First-principles data

Crystal, Case, Theory, Remark, Electric quadrupole coupling constant C_Q of the ²H nucleus [MHz], EFG tensor asymmetry
amorphous ternary oxide containing indium and zinc in a mole ratio of 1 to 2, "H atom (of a hydroxyl; nearest O at 1.003 and 1.62 Å; its O has Zn at 1.98 Å (which has 4 O), Zn at 2.07 Å (4 O), Zn at 2.08 Å (4 O)) at interstitial H (charge -1; as a hydroxyl; nearest metals Zn at 2.2 Å, Zn at 2.4 Å, Zn at 2.5 Å, Zn at 2.5 Å and Zn at 2.6 Å)", HSE06 on r2SCAN geometries, "such values missed their lab check, which had only other elements; a learned potential made the glass; it may ionize in a larger cell; metals trap two of the electrons, and in HSE06 such forms are almost never as stable as charge +1; includes a lasting rearrangement of the glass", 0.178, 0.08
a-InGaZnO (In:Ga:Zn = 2:3:1), "H atom (of a hydroxyl; nearest O at 0.968 and 2.14 Å; its O has Zn at 2.05 Å (which has 4 O), In at 2.16 Å (4 O)) at interstitial H (charge -1; as a hydroxyl; nearest metals Zn at 2.4 Å, Zn at 2.5 Å, In at 2.6 Å, Ga at 2.9 Å and Ga at 3.3 Å)", HSE06 on r2SCAN geometries, "such values missed their lab check, which had only other elements; a learned potential made the glass; metals trap two of the electrons, and in HSE06 such forms are almost never as stable as charge +1; includes a lasting rearrangement of the glass", 0.296, 0.02
a-InGaZnO (In:Ga:Zn = 4:1:1), "H atom (of a hydroxyl; nearest O at 0.991 and 1.85 Å; its O has In at 2.14 Å (which has 5 O), In at 2.30 Å (5 O), In at 2.34 Å (5 O)) at an O vacancy holding two H (charge +2; as one H on metal and a hydroxyl; the missing O was bonded to 4 In; nearest metals In at 2.1 Å, In at 2.3 Å, In at 2.5 Å, In at 2.6 Å and Ga at 3.3 Å)", r²SCAN, "such values missed their lab check, which had only other elements; a learned potential made the glass", 0.218, 0.06
amorphous ternary oxide containing indium and gallium in a mole ratio of 3 to 1, "H atom (of a hydroxyl; nearest O at 0.973 and 2.40 Å; its O has In at 2.16 Å (which has 6 O), In at 2.24 Å (4 O)) at interstitial H (charge -1; as a hydroxyl; nearest metals In at 2.5 Å, Ga at 2.7 Å, In at 2.8 Å, In at 2.8 Å and In at 3.1 Å)", LAK on r2SCAN geometries, "such values missed their lab check, which had only other elements; a learned potential made the glass; metals trap two of the electrons, and in HSE06 such forms are almost never as stable as charge +1", 0.277, 0.03
a-InGaZnO (In:Ga:Zn = 5:1:6), "H atom (of a hydroxyl; nearest O at 0.968 and 2.08 Å; its O has Zn at 2.11 Å (which has 5 O), In at 2.15 Å (5 O)) at interstitial H (charge -1; as a hydroxyl; nearest metals In at 2.7 Å, Zn at 2.7 Å, Ga at 2.8 Å, Zn at 2.8 Å and Zn at 3.3 Å)", HSE06 on r2SCAN geometries, "such values missed their lab check, which had only other elements; a learned potential made the glass; it may ionize in a larger cell; metals trap two of the electrons, and in HSE06 such forms are almost never as stable as charge +1", 0.288, 0.02
amorphous ternary oxide containing gallium and zinc in a mole ratio of 5 to 1, "H atom (of a hydroxyl; nearest O at 0.981 and 1.65 Å; its O has Ga at 1.85 Å (which has 4 O), Zn at 2.13 Å (5 O)) at interstitial H (charge -1; as a hydroxyl; nearest metals Ga at 2.3 Å, Ga at 2.5 Å, Ga at 2.6 Å, Zn at 2.7 Å and Ga at 2.9 Å)", HSE06 on r2SCAN geometries, "such values missed their lab check, which had only other elements; a learned potential made the glass; metals trap two of the electrons", 0.238, 0.09
amorphous ternary oxide containing indium and gallium in a mole ratio of 1 to 5, "H atom (neighbours Ga at 1.58 Å (which has 3 O), Ga at 1.75 Å (3 O); nearest O at 2.37 and 2.58 Å) at an O vacancy holding one H (charge +1; as H on metal; the missing O was bonded to 3 Ga; nearest metals Ga at 1.5 Å, Ga at 1.9 Å, Ga at 3.4 Å, Ga at 3.6 Å and Ga at 3.6 Å)", HSE06 on r2SCAN geometries, "such values missed their lab check, which had only other elements; a learned potential made the glass; includes a lasting rearrangement of the glass", 0.099, 0.19
a-InGaZnO (In:Ga:Zn = 1:3:6), "H atom (of a hydroxyl; nearest O at 0.987 and 1.75 Å; its O has Ga at 2.00 Å (which has 5 O), Zn at 2.10 Å (4 O), Zn at 2.15 Å (3 O)) at interstitial H (charge -1; as a hydroxyl; nearest metals Zn at 2.6 Å, Zn at 2.6 Å, Zn at 2.6 Å, Ga at 2.6 Å and Zn at 2.8 Å)", r²SCAN, "such values missed their lab check, which had only other elements; a learned potential made the glass; it may ionize in a larger cell; metals trap two of the electrons, and in HSE06 such forms are almost never as stable as charge +1; includes a lasting rearrangement of the glass", 0.225, 0.03
a-InGaZnO (In:Ga:Zn = 2:1:3), "H atom (neighbours Ga at 1.82 Å (which has 4 O), In at 1.88 Å (5 O); nearest O at 2.37 and 2.42 Å; H at 1.58 Å) at an O vacancy with two H 3.6 and 3.9 Å away (charge +2; as one H on metal and a hydroxyl; the missing O was bonded to 1 In and 3 Zn; the metals nearest to the vacant site are Zn at 1.7 Å, Zn at 2.2 Å, Zn at 2.2 Å, In at 2.5 Å and Zn at 3.0 Å)", LAK on r2SCAN geometries, "such values missed their lab check, which had only other elements; a learned potential made the glass", 0.068, 0.26
amorphous form of Ga2O3, "H atom (of a hydroxyl; nearest O at 0.973 and 2.11 Å; its O has Ga at 1.89 Å (which has 4 O), Ga at 1.92 Å (4 O)) at interstitial H (charge +1; as a hydroxyl; nearest metals Ga at 2.4 Å, Ga at 2.5 Å, Ga at 2.7 Å, Ga at 3.0 Å and Ga at 3.5 Å)", LAK on r2SCAN geometries, "such values missed their lab check, which had only other elements; a learned potential made the glass; includes a lasting rearrangement of the glass", 0.271, 0.08
a-InGaZnO (In:Ga:Zn = 1:4:1), "H atom (neighbours Zn at 1.65 Å (which has 4 O), Zn at 1.69 Å (3 O); nearest O at 2.41 and 2.65 Å) at interstitial H (charge -1; as H on metal; nearest metals Zn at 1.7 Å, Zn at 1.7 Å, Ga at 2.6 Å, Ga at 3.1 Å and In at 3.3 Å)", r²SCAN, "such values missed their lab check, which had only other elements; a learned potential made the glass; usually not the lowest form at this charge; the sign means little, as η is near 1", -0.043, 0.97
amorphous InGaZnO4 (cooled at 3 K/ps), "H atom (neighbours Ga at 1.59 Å (which has 3 O), Zn at 1.84 Å (4 O); nearest O at 2.49 and 2.59 Å) at an O vacancy with one H 3.4 Å away (charge -1; as H on metal; the missing O was bonded to 2 Ga and 2 Zn; the metals nearest to the vacant site are Zn at 1.3 Å, Zn at 1.6 Å, Ga at 2.3 Å, In at 2.8 Å and Ga at 3.2 Å)", r²SCAN, "such values missed their lab check, which had only other elements; a learned potential made the glass; it may ionize in a larger cell; metals trap two of the electrons, and in HSE06 such forms are almost never as stable as charge +1", 0.086, 0.05
amorphous form of In2O3, "H atom (neighbours In at 1.94 Å (which has 5 O), In at 2.08 Å (5 O); nearest O at 2.66 and 2.67 Å) at interstitial H (charge -1; as H on metal; nearest metals In at 1.9 Å, In at 2.1 Å, In at 2.9 Å, In at 3.3 Å and In at 3.4 Å)", HSE06 on r2SCAN geometries, "such values missed their lab check, which had only other elements; a learned potential made the glass; usually not the lowest form at this charge", 0.052, 0.09
amorphous Ga-Zn oxide (Ga:Zn = 1:2), "H atom (of a hydroxyl; nearest O at 0.973 and 2.35 Å; its O has Ga at 1.94 Å (which has 5 O), Ga at 2.03 Å (6 O), Zn at 2.10 Å (4 O)) at interstitial H (charge +1; as a hydroxyl; nearest metals Ga at 2.5 Å, Zn at 2.6 Å, Zn at 2.7 Å, Ga at 2.8 Å and Zn at 3.0 Å)", LAK on r2SCAN geometries, "such values missed their lab check, which had only other elements; a learned potential made the glass; includes a lasting rearrangement of the glass", 0.274, 0.05
a-InGaZnO (In:Ga:Zn = 5:1:3), "H atom (neighbours Ga at 1.63 Å (which has 4 O), Zn at 1.72 Å (4 O); nearest O at 2.42 and 2.45 Å) at an O vacancy holding two H (charge 0; as two H on metals; the missing O was bonded to 2 In, 1 Ga and 1 Zn; nearest metals Zn at 2.1 Å, Ga at 2.1 Å, In at 2.2 Å, In at 2.3 Å and In at 3.4 Å)", LAK on r2SCAN geometries, "such values missed their lab check, which had only other elements; a learned potential made the glass", 0.077, 0.26
amorphous In-Zn oxide (In:Zn = 2:1), "H atom (of a hydroxyl; nearest O at 0.975 and 2.27 Å; its O has In at 2.21 Å (which has 5 O), In at 2.25 Å (6 O), In at 2.45 Å (6 O)) at interstitial H (charge +1; as a hydroxyl; nearest metals In at 2.6 Å, In at 2.6 Å, In at 2.6 Å, In at 2.7 Å and Zn at 2.8 Å)", LAK on r2SCAN geometries, "such values missed their lab check, which had only other elements; a learned potential made the glass; includes a lasting rearrangement of the glass", 0.269, 0.03
a-InGaZnO (In:Ga:Zn = 10:1:1), "H atom (of a hydroxyl; nearest O at 0.976 and 2.02 Å; its O has In at 2.20 Å (which has 4 O), Zn at 2.30 Å (5 O), In at 2.37 Å (6 O)) at interstitial H (charge -1; as a hydroxyl; nearest metals Ga at 2.7 Å, Zn at 2.7 Å, In at 2.8 Å, In at 3.0 Å and In at 3.2 Å)", LAK on r2SCAN geometries, "such values missed their lab check, which had only other elements; a learned potential made the glass; it may ionize in a larger cell; metals trap two of the electrons, and in HSE06 such forms are almost never as stable as charge +1; includes a lasting rearrangement of the glass", 0.265, 0.02
amorphous ternary oxide containing indium and gallium in a mole ratio of 1 to 2, "H atom (of a hydroxyl; nearest O at 0.970 and 1.94 Å; its O has In at 2.18 Å (which has 5 O), In at 2.21 Å (5 O)) at interstitial H (charge -1; as a hydroxyl; nearest metals Ga at 2.3 Å, In at 2.5 Å, In at 2.5 Å, In at 2.8 Å and Ga at 3.1 Å)", r²SCAN, "such values missed their lab check, which had only other elements; a learned potential made the glass; metals trap two of the electrons, and in HSE06 such forms are almost never as stable as charge +1; includes a lasting rearrangement of the glass", 0.274, 0.11
a-InGaZnO (In:Ga:Zn = 3:1:1), "H atom (neighbours Ga at 1.58 Å (which has 4 O); nearest O at 2.53 and 2.60 Å; H at 1.77 Å) at an O vacancy holding two H (charge +2; as one H on metal and a hydroxyl; the missing O was bonded to 1 In and 2 Ga; nearest metals Ga at 1.9 Å, Ga at 2.2 Å, In at 2.8 Å, In at 3.4 Å and In at 3.5 Å)", r²SCAN, "such values missed their lab check, which had only other elements; a learned potential made the glass", 0.072, 0.04
amorphous In-Ga-Zn oxide (In:Ga:Zn = 1:2:1), "H atom (of a hydroxyl; nearest O at 0.980 and 2.12 Å; its O has Ga at 1.89 Å (which has 4 O), Ga at 1.99 Å (5 O)) at interstitial H (charge -1; as a hydroxyl; nearest metals Ga at 2.4 Å, Ga at 2.4 Å, In at 2.8 Å, Ga at 2.9 Å and Ga at 3.0 Å)", r²SCAN, "such values missed their lab check, which had only other elements; a learned potential made the glass; it may ionize in a larger cell; metals trap two of the electrons, and in HSE06 such forms are almost never as stable as charge +1; includes a lasting rearrangement of the glass", 0.250, 0.14
amorphous ternary oxide containing indium and zinc in a mole ratio of 1 to 1, "H atom (of a hydroxyl; nearest O at 1.004 and 1.69 Å; its O has Zn at 1.98 Å (which has 4 O), In at 2.15 Å (5 O), Zn at 2.20 Å (4 O)) at interstitial H (charge +1; as a hydroxyl; nearest metals Zn at 2.5 Å, Zn at 2.5 Å, In at 2.6 Å, Zn at 2.9 Å and Zn at 2.9 Å)", HSE06 on r2SCAN geometries, "such values missed their lab check, which had only other elements; a learned potential made the glass", 0.186, 0.01
amorphous In-Zn oxide (In:Zn = 1:5), "H atom (of a hydroxyl; nearest O at 0.988 and 2.84 Å; its O has Zn at 2.01 Å (which has 4 O), Zn at 2.09 Å (4 O), In at 2.24 Å (5 O); H at 1.50 Å) at two interstitial H from a split H2 (charge 0; as one H on metal and a hydroxyl; the metals nearest to either H are Zn at 1.6 Å, Zn at 2.4 Å, Zn at 2.5 Å, In at 2.6 Å and In at 2.7 Å)", LAK on r2SCAN geometries, "such values missed their lab check, which had only other elements; a learned potential made the glass; includes a lasting rearrangement of the glass", 0.226, 0.01
amorphous ternary oxide containing indium and gallium in a mole ratio of 2 to 1, "H atom (of a hydroxyl; nearest O at 0.973 and 2.00 Å; its O has In at 2.26 Å (which has 6 O), In at 2.32 Å (6 O)) at interstitial H (charge +1; as a hydroxyl; nearest metals In at 2.5 Å, Ga at 2.6 Å, In at 2.6 Å, Ga at 2.8 Å and In at 2.8 Å)", r²SCAN, "such values missed their lab check, which had only other elements; a learned potential made the glass", 0.269, 0.04
amorphous ternary oxide containing indium and zinc in a mole ratio of 1 to 3, "H atom (neighbours Zn at 1.61 Å (which has 3 O), In at 1.87 Å (4 O); nearest O at 2.42 and 2.54 Å) at interstitial H (charge -1; as H on metal; nearest metals Zn at 1.6 Å, In at 1.9 Å, Zn at 2.7 Å, Zn at 3.0 Å and Zn at 3.1 Å)", HSE06 on r2SCAN geometries, "such values missed their lab check, which had only other elements; a learned potential made the glass; usually not the lowest form at this charge", 0.061, 0.59
a-InGaZnO (In:Ga:Zn = 1:3:2), "H atom (neighbours Ga at 1.60 Å (which has 3 O), Zn at 1.96 Å (4 O); nearest O at 2.74 and 2.81 Å) at an O vacancy holding one H (charge -1; as H on metal; the missing O was bonded to 2 Ga and 2 Zn; nearest metals Ga at 1.8 Å, Zn at 2.2 Å, Ga at 2.4 Å, Zn at 3.3 Å and Ga at 3.6 Å)", HSE06 on r2SCAN geometries, "such values missed their lab check, which had only other elements; a learned potential made the glass; metals trap two of the electrons, and in HSE06 such forms are almost never as stable as charge +1", 0.084, 0.07
a-InGaZnO (In:Ga:Zn = 1:1:2), "H atom (neighbours Zn at 1.63 Å (which has 3 O), In at 1.87 Å (5 O); nearest O at 2.48 and 2.49 Å) at interstitial H (charge -1; as H on metal; nearest metals Zn at 1.6 Å, In at 1.9 Å, Ga at 2.5 Å, Ga at 3.0 Å and Ga at 3.4 Å)", HSE06 on r2SCAN geometries, "such values missed their lab check, which had only other elements; a learned potential made the glass; usually not the lowest form at this charge; includes a lasting rearrangement of the glass", 0.074, 0.25
amorphous ternary oxide containing gallium and zinc in a mole ratio of 2 to 1, "H atom (neighbours Ga at 1.67 Å (which has 5 O), Zn at 1.75 Å (4 O); nearest O at 2.42 and 2.44 Å) at interstitial H (charge -1; as H on metal; nearest metals Ga at 1.7 Å, Zn at 1.8 Å, Ga at 2.2 Å, Zn at 3.0 Å and Ga at 3.1 Å)", r²SCAN, "such values missed their lab check, which had only other elements; a learned potential made the glass; usually not the lowest form at this charge", 0.079, 0.24
a-InGaZnO (In:Ga:Zn = 2:1:2), "H atom (neighbours Zn at 1.65 Å (which has 3 O), Zn at 1.67 Å (3 O); nearest O at 2.63 and 2.78 Å) at an O vacancy holding one H (charge +1; as H on metal; the missing O was bonded to 1 Ga and 3 Zn; nearest metals Zn at 2.0 Å, Zn at 2.2 Å, Ga at 2.3 Å, Zn at 2.7 Å and Zn at 3.3 Å)", r²SCAN, "such values missed their lab check, which had only other elements; a learned potential made the glass", 0.078, 0.23
a-InGaZnO (In:Ga:Zn = 3:2:1), "H atom (of a hydroxyl; nearest O at 0.972 and 2.03 Å; its O has In at 2.23 Å (which has 6 O), In at 2.27 Å (6 O), In at 2.27 Å (6 O)) at interstitial H (charge -1; as a hydroxyl; nearest metals In at 2.6 Å, In at 2.6 Å, Ga at 2.7 Å, In at 2.7 Å and Ga at 3.0 Å)", HSE06 on r2SCAN geometries, "such values missed their lab check, which had only other elements; a learned potential made the glass; it may ionize in a larger cell; metals trap two of the electrons, and in HSE06 such forms are almost never as stable as charge +1", 0.277, 0.04
a-InGaZnO (In:Ga:Zn = 3:1:2), "H atom (neighbours Ga at 1.66 Å (which has 4 O), Zn at 1.70 Å (4 O); nearest O at 2.46 and 2.56 Å) at an O vacancy holding two H (charge 0; as two H on metals; the missing O was bonded to 2 In, 1 Ga and 1 Zn; nearest metals In at 2.0 Å, In at 2.2 Å, Ga at 2.3 Å, Zn at 2.8 Å and Ga at 3.3 Å)", LAK on r2SCAN geometries, "such values missed their lab check, which had only other elements; a learned potential made the glass; includes a lasting rearrangement of the glass", 0.088, 0.15
amorphous Ga-Zn oxide (Ga:Zn = 1:1), "H atom (of a hydroxyl; nearest O at 1.028 and 1.54 Å; its O has Zn at 1.99 Å (which has 4 O), Zn at 2.01 Å (4 O), Zn at 2.04 Å (4 O)) at interstitial H (charge -1; as a hydroxyl; nearest metals Zn at 2.2 Å, Zn at 2.3 Å, Zn at 2.4 Å, Zn at 2.5 Å and Zn at 2.8 Å)", HSE06 on r2SCAN geometries, "such values missed their lab check, which had only other elements; a learned potential made the glass; metals trap two of the electrons; includes a lasting rearrangement of the glass", 0.137, 0.09
amorphous ternary oxide containing indium and zinc in a mole ratio of 5 to 1, "H atom (of a hydroxyl; nearest O at 0.992 and 1.79 Å; its O has Zn at 2.02 Å (which has 4 O), In at 2.18 Å (6 O), In at 2.37 Å (6 O)) at interstitial H (charge +1; as a hydroxyl; nearest metals Zn at 2.4 Å, In at 2.6 Å, In at 2.7 Å, In at 3.0 Å and In at 3.1 Å)", HSE06 on r2SCAN geometries, "such values missed their lab check, which had only other elements; a learned potential made the glass", 0.214, 0.06